crystal	symmetry	functional	net spin moment [μ_B/atom]
AgGaTeSe	Cc	r²SCAN+rVV10	0.0